Simulation summary

We ran rev-vdW-DF2 on Ni substituting for Si at the coincidence interface of C54 TiSi2(001) with two sheets of graphene (one solute atom per 0.59 nm², matched at 1:4 surface cells, rotated by 0.1°, graphene strained by -2.8% and -3.4%, with a the shortest axis and c the longest) (remark: not checked against measurements; an idealized interface, with no sites tried inside the graphene) and found that its min E_seg vs. substitutional solute in bulk TiSi2 (E_seg < 0: segregation favored) is -1.85 eV.

When Mo replacing Ti at the Si-terminated 3C-SiC(111)/C54 TiSi2(001) coincidence interface (one solute atom per 0.59 nm², matched at 3:7 surface cells, rotated by 10.7°, SiC strained by 1.6% and 1%, with a the shortest axis and c the longest) is calculated with r2SCAN (remark: not checked against measurements; an idealized interface, with no sites tried inside the SiC), the min E_seg vs. substitutional solute in bulk TiSi2 (E_seg < 0: segregation favored) is 0.07 eV.